Computed values

Ca4Zr3TaN8 (R-3m); r2SCAN; calculated band gap: 0.00 eV